{"compound": "Cu2CdGeTe4", "space_group": "I-42m", "method": "DFT (r2SCAN)", "E_form [eV atom⁻¹]": -0.2}
{"compound": "Zr4LiZn3", "space_group": "P4/mmm", "method": "BLYP", "remark": "doubtful: it includes the strain energy of another functional's geometry", "E_form [eV atom⁻¹]": -0.1}